Calculated properties

Within RPBE, the rhombohedral Sr2AuP (0001) surface [R-3m, no. 166] (remark: relaxed again to a c axis 7% longer than its try's) is found to have an E_ads of CO (RPBE) of -0.18 eV.
the indium monotelluride-II (100) surface was studied in RPBE (remark: relaxed again to a volume 9% larger than its try's), where its E_ads of CO (RPBE) equals -0.02 eV, its E_ads of COOH (RPBE) equals 0.44 eV and its ΔE_CO* − ΔE_COOH* calculated with RPBE equals -0.46 eV.
the L21 Fe2TaAl (110) surface (slab: large) was studied in RPBE, where its E_ads of CO (RPBE) equals -2.19 eV.
the tetragonal LaRuSi3 (110) surface [I4mm, no. 107] was studied in RPBE, where its E_ads of CO (RPBE) equals -1.77 eV.
Within RPBE, the orthorhombic KPbBi (101) surface [Imm2, no. 44] (remark: relaxed again to a volume 12% larger than its try's) is found to have an E_ads of CO (RPBE) of -0.13 eV, an E_ads of COOH (RPBE) of -0.10 eV and a ΔE_CO* − ΔE_COOH* calculated with RPBE of -0.03 eV.
Within RPBE, the rhombohedral Bi3Te4 (0001) surface [R-3m, no. 166] is found to have an E_ads of CO (RPBE) of -0.01 eV, an E_ads of COOH (RPBE) of 0.28 eV and a ΔE_CO* − ΔE_COOH* calculated with RPBE of -0.29 eV.
Within RPBE, the orthorhombic HfTiRe (121) surface [Imma, no. 74] is found to have an E_ads of CO (RPBE) of -2.973 eV.
Within RPBE, the rhombohedral La3Rh2 (10-11) surface [R-3, no. 148] is found to have an E_ads of CO (RPBE) of -1.496 eV.